Simulation summary

1. cubic Sc-Mg compound ScMg3 (space group I-43m), H in an interstitial position: GGA-PBE binding energy E_b of one inserted H atom 0.98 eV, change in cell volume induced by one extra hydrogen atom 1.7 Å³, change in total magnetization of the cell upon insertion of one H atom 0.00 μB
2. tetragonal ScBi2O4Cl (space group P4/mmm): r2SCAN meta-GGA volume per atom 15.8 Å^3/atom